Simulation summary

optB88-vdW//r2SCAN+rVV10 gives tris(acetylacetonato)iridium adsorbed on a full inhibitor layer of (dimethylamino)trimethylsilane (bound by SiMe3(NMe2) + H* → SiC3H9* + C2H7N; 2.8 per nm²) on a-SiO<sub>2</sub> (4.1 OH/nm²) (simulation cell cross-section 1.45 nm²) (remark: not checked against measurements; crowded by its periodic images; one patch of a glass that a learned potential made; the slab has a lower form) a molecular adsorption energy (negative if bound) of -1.24 eV.
harmonic transition-state theory on rev-vdW-DF2 predicts that H atom transfer from adsorbed SiH<sub>3</sub> to the Si-terminated NiSi<sub>2</sub>(111) surface, leaving SiH<sub>2</sub>* (remark: this method missed its lab check on barriers) has a log10 of the forward rate constant in s⁻¹ (200 °C) of 4.7, a log10 of the forward rate constant in s⁻¹ (300 °C) of 6.0, a log10 of the forward rate constant in s⁻¹ (400 °C) of 6.9 and a log10 of the backward rate constant in s⁻¹ (300 °C, per site at unit coverages) of 7.1.